A (112̄0)-oriented surface of InGaS₃ (P6₁) was studied in r2SCAN+rVV10, where its valence band maximum below the vacuum level equals 6.4 eV.
Within r2SCAN+D4, Nb₂AsS₁₀ (P2₁2₁2) is found to have a bulk modulus B of 15 GPa.
Within DFT (r2SCAN), BaZnIn₆ (P4/mmm) is found to have a formation energy from the elements of -0.3 eV atom⁻¹.
Within DFT (r2SCAN), LaCuGa2 (Cmmm) is found to have a ρ of 6.96 g/cm^3, a decomposition energy ΔE_d (compound minus competing phases) of 40 meV/atom, a crystal binding energy relative to isolated atoms of 3.95 eV atom⁻¹ and a density of states at the Fermi level of 0.65 per eV per atom.